Sn(OtBu)4 adsorbed on α-cristobalite SiO2(101) with 4.9 single silanols per nm², not dissociated, surface concentration 0.61E14 cm-2 | rev-vdW-DF2//r2SCAN+rVV10 (remark: the same calculation in r2SCAN+rVV10 missed its lab check) | adsorption energy (negative if bound) -1.08 eV